[MS-PBEl] Ag2CuPSe4 (space group I-4): electron effective mass = 0.08 m₀
[HSE] In4P3As (space group P3m1), +2.4% uniaxial strain along [0001]: computed band gap E_g = 0.83 eV